We ran r²SCAN on N on O's site in amorphous In-Ga-Zn oxide (In:Ga:Zn = 4:2:3) (at an O site originally bonded to Ga at 1.80 Å, Zn at 1.89 Å, In at 2.14 Å) (remark: a learned potential made the glass; not checked against measurements, and a related check on crystals missed; a single hole may be bound too weakly; one site in one model) and found that its E_c − ε(+/0) is 0.55 eV, its E_c − ε(0/-) is 0.81 eV, its ε(+/0) − E_v is 0.62 eV and its ε(0/-) − E_v is 0.36 eV. When perovskite KNbO3 ((001) film at -2% biaxial strain, space group P4mm) is calculated with r2SCAN+rVV10 (remark: not checked against measurements), the elastic strain energy relative to the stress-free state is 27.5 meV per formula unit and the mean of the two in-plane principal stresses (tension taken as positive) is -4.4 GPa. We ran rev-vdW-DF2//r2SCAN+rVV10 on hexafluorobutadiene adsorbed on amorphous Si3N4 with 4.3 NH2 and 4.3 NH per nm² (coverage 0.86 per nm², reacted: split into C4F5 (on N) and F (on Si), 1 C-F bond opened) (remark: not checked against measurements; one small patch, and a learned potential made the glass; the surface is metastable, as it has a lower form; other products may be lower) and found that its energy change on reactive adsorption of the gas-phase molecule (negative if exothermic) is -2.44 eV. We ran r2SCAN-D4/SMD//B3LYP-D4 on the breaking of the Si-O bond of Si(OH)2-O by HF under aqueous conditions in strained SiO2 modeled as the cyclic cluster Si(OH)2O(SiH2O)2 (3 additional explicit water molecules, 1 M etchant, associative mechanism) (remark: this method missed its lab check) and found that its Gibbs free energy of association of the separated reactants into the reactant complex at 25 °C is 13.3 kJ/mol, its free energy of TS1 with respect to the isolated reactants at 25 °C (Si–F formation with 2 H transfers) is 45.5 kJ/mol, its ΔG(INT) vs. separated reactants (adduct, 25 °C) is 38.4 kJ/mol and its ΔG(separated reactants → product complex) at 25 °C is -8.3 kJ/mol. When the fragmentation of adsorbed SiClCH3 into CH3 and SiCl adspecies on Si-terminated t-WSi2(112) is calculated with RPBE//rev-vdW-DF2 (remark: the surface itself rearranges; a much lower path may exist), the E_TS − E_IS, with the adsorbed reactant as initial state is 1.32 eV. When outward hopping of atomic N at the Ir(111) facet (least strongly bound atom of the N adlayer (5.2 nm⁻², 3 per cell), from its lowest-energy site within 2.15 Å below the surface to its lowest-energy adsorption site, other adatoms remaining on the surface) is calculated with BEEF-vdW + harmonic transition-state theory on rescaled rev-vdW-DF2 geometries and vibrations (remark: not checked against measurements), the log10 k (k in s⁻¹) at 200 °C is 8.1, the log10 k (k in s⁻¹) at 300 °C is 9.0 and the log10 k (k in s⁻¹) at 400 °C is 9.6. When the band of the skeletal bend at N bonded to two C, Hf and Si (mixed with the skeletal bend at Si bonded to N and three Si; Hf-N stretch of N bonded to two C, Hf and Si; one mode per cell) at the reacting site after the step Hf(NEtMe)4 → Hf(NEtMe)3* + NEtMe* on clean p(2×2)-reconstructed Si(100) surface with asymmetric dimers (cell covering 1.2 square nanometres) is calculated with PBEsol (remark: not checked against measurements; the product may have lower forms; rough, from few k-points), the integrated IR absorption intensity per cell, summed over both in-plane polarisations is 81 km/mol. When polar orthorhombic (Pca21) Hf0.5Zr0.5O2 with Sc on 6.25% of the cation sites and compensating vacancies on 1.56% of the O sites ((001) film at -1% biaxial strain, one quasi-random Hf15Zr15Sc2O63 cell) is calculated with LDA (remark: not checked against measurements), the ⟨ε^S⟩, static relative permittivity is 22.0, the ε_⊥ (static, normal to the film plane, fixed strain) is 23.6, the mean electronic dielectric constant is 5.28, the static k value along the long a-axis at fixed strain is 19.2, the static relative permittivity ε_r along the b axis at constant strain is 23.2 and the ε_33^S (static, polar axis c) is 23.6. We ran HSE06-D3(BJ)//r2SCAN+rVV10 with a ωB97M-V cluster correction on the etch step (*Ge)(*GeF)(*Si)SiF + HF(g) → (*Ge)(*GeF)SiF2 + *SiH (HF breaking the Si-Si back bond) on (2×1) Si0.5Ge0.5(100) with one fluorine atom chemisorbed on each atom of the surface dimers (target Si bound before the step to F at 1.59 Å, another Si at 2.35 Å and two Ge neighbours at 2.39 and 2.47 Å, 2.35 Å bond severed, in-plane cell area 1.22 nm²) (remark: not checked against measurements; one random arrangement of the alloy) and found that its adsorption energy of the pre-reaction complex (negative if exothermic) is -0.50 eV and its energy of reaction (infinitely separated reactants to product) is -0.91 eV. When the reaction O-SiMe3* + ZnEt2 → O-ZnEt* + SiMe3Et (inhibitor's displacement; following O-H* + SiMe3(NMe2) → O-SiMe3* + HNMe2; the grafted Si is bonded to one O of the surface) on α-cristobalite SiO2(101) surface with a single-silanol density of 4.9 nm⁻² (cell cross-section 1.63 nm² parallel to the surface) is calculated with RPBE//r2SCAN+rVV10 (remark: not checked against measurements), the activation energy from the adsorbed state is 2.42 eV, the ΔE‡ measured from the infinitely separated reactants is 2.87 eV, the reverse barrier from the adsorbed products is 2.28 eV and the E_a,overall incl. desorption (largest energy increase from any state to a later one) is 2.87 eV. When an O vacancy (charge +1; the missing O was bonded to 2 In and 1 Ga; nearest metals In at 1.1 Å, In at 2.4 Å, Ga at 2.9 Å, Ga at 3.3 Å and Zn at 3.7 Å) in amorphous InGaZnO4 (cooled at 270 K/ps) is calculated with r²SCAN (remark: not checked against measurements; a learned potential made the glass; the structure isn't a minimum in HSE06; this form is never the stable one in HSE06), the overall ESR hyperfine broadening from In, Ga and H nuclei (standard deviation σ) is 342.7 mT, the second-moment width √M_2 of the full In, Ga and H ESR hyperfine envelope omitting the nucleus with the largest share of M_2 is 115.6 mT and the participation ratio (PR) of the spin density as a fraction of a roughly 170-atom cell is 0.050. When an Cu atom occupying an Ti site in amorphous TiSi (site-averaged) is calculated with r²SCAN (remark: not checked against measurements; a learned potential made the glass), the substitution energy relative to bulk Cu and bulk Ti is 1.55 eV. We ran r²SCAN on an In atom (bonded to 6 O; 3.05 Å from the defect) at interstitial H (charge +1; as a hydroxyl; nearest metals Ga at 2.3 Å, In at 2.6 Å, In at 2.8 Å, In at 3.0 Å and In at 3.0 Å) in a-InGaO (In:Ga = 3:1) (remark: not checked against measurements; a learned potential made the glass; without the cell's charged background, about 0.2 eV higher per unit of positive charge; with the core hole its sign may differ) and found that its initial-state contribution to the In 1s binding energy shift from the average over In atoms in the defect-free film is 0.26 eV and its change in the atom's initial-state In 1s binding energy on introducing the defect is 0.12 eV. When the reaction Si-H* + HfCl4 → Si-HfCl3* + HCl on (0001)-oriented 4H-SiC whose topmost Si atoms each carry one chemisorbed H (cell footprint 0.98 nm²) is calculated with HSE06-D3(BJ)//r2SCAN+rVV10 (remark: not checked against measurements; on the hexagonally stacked one of this polytype's two terraces), the ΔE_r for forming the adsorbed products from the non-interacting reactants is 1.54 eV, the reaction energy from the separated reactants to the separated products is 1.78 eV and the desorption energy of the gaseous by-product is 0.24 eV. When tricarbonyl(trimethylenemethane)ruthenium adsorbed on a full inhibitor layer of bis(dimethylamino)dimethylsilane (bound by SiMe2(NMe2)2 → SiC6H17N2* + ½ H2; 1.9 per nm²), less one molecule per cell, on bare Ru(0001) (1.57 nm² cell) is calculated with r2SCAN+rVV10, the shortest distance from the molecule's C to the surface's Ru is 2.04 angstrom, the z-position of the precursor Ru relative to the top heavy atom of the undisturbed layer is -2.4 angstrom and the net Bader charge of the adsorbed molecule is -1.74 e. When the band of the bend of OH bonded to two Al (the highest in wavenumber of 3 such; one mode per cell) at the reacting site before the step O-H* + SiCl4 → O-SiCl3* + HCl on α-Al2O3(0001) (hydroxylated, bridging OH: 15.3 nm⁻²) (cell covering 1.4 square nanometres) is calculated with PBEsol (remark: such values missed their lab check in r2SCAN+rVV10), the harmonic normal-mode frequency is 913 cm^-1. We ran transition-state theory on rev-vdW-DF2//r2SCAN+rVV10 on the reaction [C6H6N]* + Zr(NMe2)4 → NMe2* + [C6H6N]Zr(NMe2)3* (Zr(NMe2)4 = tetrakis(dimethylamido)zirconium) at a full inhibitor layer of aniline (bound by aniline → C6H6N* + ½ H2; 4.5 per nm²), less one molecule per cell, on bare TiN(100) (1.78 nm² cell, gas at 10 Pa) (remark: not checked against measurements; a product has no bond to the surface, and might desorb; an unconfirmed saddle; other bonds change too; with estimated vibrations) and found that its log10 k_r (reverse reaction, k_r in s⁻¹) at 250 °C is 4.7. We ran r²SCAN on non-polar orthorhombic (Pbcn) HfO2 with Sn on 6.25% of the cation sites and uncompensated vacancies on 3.12% of the O sites (stress-free, one quasi-random Hf30Sn2O62 cell) (remark: not checked against measurements) and found that its energy difference from the polar Pca2_1 phase, E − E(Pca2_1) is 27.6 meV per formula unit. We ran one-shot HSE06 on r2SCAN+rVV10 orbitals and geometries on a vacuum-separated ZrO2 (111) slab containing 2 cation planes and constructed from the non-centrosymmetric orthorhombic structure (space group Pca2_1) (1×2 slab, polar c axis, 1 extra O²⁻ on the as-cut positive face and as many missing from the as-cut negative face per 92 Å² cell) (remark: not checked against measurements; the film left that phase as it relaxed, and what it became depends on the search) and found that its surface excess energy per unit area relative to the parent crystal, averaged over both sides is 0.976 J/m2, its energy difference E − E_m (m: bulk monoclinic P21/c phase) is 759.0 meV per cation and its E(film with charges on its faces) − E(bare film), per charge pair is -1.785 eV. When monoclinic P21/c ZrO2 co-doped with Al (9.38%) and V (9.38%) on the cation sublattice (cell and ions relaxed to zero stress, single Zr26Al3V3O64 SQS cell) is calculated with r2SCAN+rVV10, the Born effective charge Z* of Al (average) is 3.32 e, the Born effective charge Z* of Zr (average) is 5.35 e, the Born effective charge Z* of V (average) is 5.40 e and the Born effective charge Z* of O (average) is -2.58 e. We ran r2SCAN+rVV10 on an F atom (in F5Mo; bonded to Mo; one of 3 alike) of reacted MoF6 (split into F5Mo (on Hf and O) and F (on Hf)) on bare, unpassivated (-111) surface of the monoclinic polymorph of HfO2 (surface coverage 0.76 nm⁻²) (remark: other products may be lower) and found that its d(F–Mo) is 1.85 angstrom and its height h above the top non-H atom of the adsorbate-free slab is 2.1 angstrom. We ran LDA on tetragonal (P42/nmc) HfO2 with Pr on 12.5% of the cation sites and compensating vacancies on 3.12% of the O sites (stress-free, one quasi-random Hf28Pr4O62 cell) (remark: the same calculation in r2SCAN+rVV10 missed its lab check; the cell is held, and may deform if free) and found that its ⟨ε^S⟩, static relative permittivity is 37.4, its lowest principal static κ at fixed strain is 25.3, its median principal value of the static relative permittivity tensor, constant strain is 33.1 and its largest principal static dielectric constant at fixed strain is 53.8. When N on F's site in rutile MgF2 (P42/mnm) is calculated with r2SCAN with HSE06 band edges (remark: such peaks were too low in GaN), the luminescence peak if a centre of charge -1 captures a hole radiatively is 4.52 eV. When the gas-phase reaction Ti(tBu)(OMe)3 → TiH(OMe)3 + Me2C=CH2 is calculated with CCSD(T)//PBE0-D3(BJ) (remark: not checked against measurements), the ΔH^‡(298 K), single step is 156.4 kJ/mol. We ran optB88-vdW//rev-vdW-DF2 on the TiSi(111) surface (Pnma, No. 62) (outer planes as cut: Si/Ti/Ti/Si at depths of 0.0/0.3/0.5/0.8 Å, axes: 6.5 × 3.6 × 5.0 Å) (remark: not checked against measurements) and found that its vacuum work function is 4.28 eV. We ran r2SCAN+rVV10 on one O2 molecule on free-standing monolayer 1H-MoS2 with one S vacancy in the upper face (remark: r2SCAN+rVV10 missed its lab check on the few such cases measured; the molecule can also react with the sheet) and found that its adsorption energy (in its physisorption well on the upper side, negative if bound) is -0.168 eV. We ran ωB97M-V//ωB97X-D3(BJ) on the gas-phase reaction MoCp2 + HOSiH2OSiH2OH → MoH(OSiH2OSiH2OH)Cp2 (second reactant: a molecular model of a pair of neighbouring silanols; surface modeled: silica) (remark: not checked against measurements) and found that its reaction enthalpy ΔH_r (298 K) is -122.0 kJ/mol, its Gibbs free energy of the products relative to the reactants at 100 °C and 1 bar is -37.6 kJ/mol, its Gibbs free energy of the products relative to the reactants at 200 °C and 1 bar is -14.7 kJ/mol, its Gibbs free energy of the products relative to the reactants at 300 °C and 1 bar is 8.1 kJ/mol and its Gibbs free energy of the products relative to the reactants at 400 °C and 1 bar is 30.9 kJ/mol. When the gas-phase reaction Ru(dmpd)2 → Ru(CH3C(CH2)CHC(CH2)CH2) + Hdmpd (Hdmpd: 2,4-dimethyl-1,3-pentadiene, dmpd: 2,4-dimethylpentadienyl) is calculated with ωB97M(2)//PBE0-D3(BJ) (remark: not checked against measurements; far from the other functionals), the heat of reaction, ΔH, at 298 K is 449.0 kJ/mol. When a shorted capacitor of tetragonal (P4mm) BaTiO3 (001) between Co-ended CoAl(001) electrodes (16 cation planes thick, ending in TiO2 below and BaO above, CsCl-type CoAl strained to fit the film, abrupt single-domain model, polarized away from the top interface, planes counted from the interface that the polarization points away from) is calculated with r2SCAN+rVV10 (remark: not checked against measurements), the cation–anion polar displacement along the film normal in cation plane 13 is 0.09 angstrom, the cation–anion polar displacement along the film normal in cation plane 14 is 0.11 angstrom, the cation–anion polar displacement along the film normal in cation plane 15 is 0.09 angstrom and the cation–anion polar displacement along the film normal in cation plane 16 is 0.10 angstrom. When the reaction H2O2* → OOH* + H* on Rh(111) is calculated with harmonic transition-state theory on optB88-vdW//rev-vdW-DF2 (remark: the same calculation in rev-vdW-DF2 missed its lab check on barriers; only an estimate, as no saddle converged; further bonds break past the saddle), the log10 of the forward rate coefficient in s⁻¹ at 200 °C is 8.6, the log10 of the forward rate coefficient in s⁻¹ at 300 °C is 9.2, the log10 of the forward rate coefficient in s⁻¹ at 400 °C is 9.6 and the log10 of the reaction probability per gas-surface collision at 300 °C is -0.8. We ran r2SCAN with spin–orbit coupling + Boltzmann transport with a constant mean free path on CaPd3O4 (Pm-3n, No. 223) (r2SCAN lattice parameters and atomic positions) (remark: the same calculation in r2SCAN missed its lab check; it has a gap, or nearly one, in some functional, so may be no metal) and found that its ordinary low-field Hall coefficient R_H at 295 K (negative for electrons) is -5.00 ×10⁻¹⁰ m³/C. When a free pair of neutral lithium and copper atoms (lowest-energy electronic solution found, interaction potential in units of the bare nucleus–nucleus Coulomb energy) is calculated with scalar-relativistic r2SCAN (remark: not checked against measurements), the screening function φ(0.3 Å) is 0.174, the screening function φ(0.35 Å) is 0.138, the screening function φ(0.4 Å) is 0.111, the screening function φ(0.45 Å) is 0.0914, the screening function φ(0.5 Å) is 0.0759 and the screening function φ(0.6 Å) is 0.0525.